First-principles data

| compound | symmetry | system | method | result |
|---|---|---|---|---|
| Al4NbTa3 | I4/mmm, no. 139 | - | GGA-PBE | density of states within about 0.2 eV of the Fermi energy 0.406 states/eV per atom |
| Sn2Ag3Pd3 | Pmm2, no. 25 | - | GGA-PBEsol | density of states within about 0.2 eV of the Fermi energy 0.389 states/eV per atom |
| PbSi2Ge3 | P3m1 | - | GGA-PBEsol | density of states within about 0.2 eV of the Fermi energy 0.162 states/eV per atom |
| GaCoCr2 | Fm-3m, no. 225 | - | GGA-PBE | density of states within about 0.2 eV of the Fermi energy 1.129 states/eV per atom; mean magnitude of the group velocity on the Fermi surface 1.777 10⁵ m/s; spin polarisation near the Fermi level 67.10 %; maximum atom-resolved spin moment 2.257 μ_B |
| TaNb2TiSi4 | Pmm2, no. 25 | - | GGA-PBE | density of states within about 0.2 eV of the Fermi energy 0.460 states/eV per atom |
| Ge3S2Te3Se | - | 2D slab | GGA-PBEsol | density of states within about 0.2 eV of the Fermi energy 0.460 states/eV per atom |
| rock-salt titanium nitride | - | - | r²SCAN | density of states within about 0.2 eV of the Fermi energy 0.408 states/eV per atom; mean magnitude of the group velocity on the Fermi surface 7.309 10⁵ m/s |
| Co3Fe3Mn2 | Pmm2, no. 25 | - | r²SCAN | density of states within about 0.2 eV of the Fermi energy 1.083 states/eV per atom; spin polarisation near the Fermi level -46.18 %; maximum atom-resolved spin moment 2.890 μ_B |
| Zr2CN | R-3m | -1% biaxial strain in the (0001) plane | rev-vdW-DF2 | density of states within about 0.2 eV of the Fermi energy 0.255 states/eV per atom; mean magnitude of the group velocity on the Fermi surface 8.097 10⁵ m/s |
| niobium diselenide | - | 2D slab, +1% biaxial strain in its plane | LDA | density of states within about 0.2 eV of the Fermi energy 0.902 states/eV per atom; strain energy 2.515 meV/atom; average in-plane stress (tensile positive) 1.236 N/m |
| SnGeSe4 | P-3m1, no. 164 | +2% biaxial strain in the (0001) plane, other dimensions held | LDA | density of states within about 0.2 eV of the Fermi energy 0.170 states/eV per atom |
| GeBiSbSe4 | R3m, no. 160 | - | vdW-DF-C09 | density of states within about 0.2 eV of the Fermi energy 0.357 states/eV per atom |
| PdNbSi2 | P2_1/m, no. 11 | at 6 GPa | GGA-PBEsol | density of states within about 0.2 eV of the Fermi energy 0.388 states/eV per atom |
| Ag3Li3PAs | P3m1, no. 156 | +0.5% uniaxial strain along [0001] | GGA-PBEsol | density of states within about 0.2 eV of the Fermi energy 0.050 states/eV per atom; strain energy 0.136 meV/atom; σ (uniaxial, tension positive) 0.537 GPa |
| TiTaCo2 | Pmm2 | - | GGA-PBE | density of states within about 0.2 eV of the Fermi energy 0.990 states/eV per atom; mean magnitude of the group velocity on the Fermi surface 2.605 10⁵ m/s |
| Pb5GeSi2 | Cm | on the lattice of Sn5GeSi2 | r²SCAN | density of states within about 0.2 eV of the Fermi energy 0.113 states/eV per atom |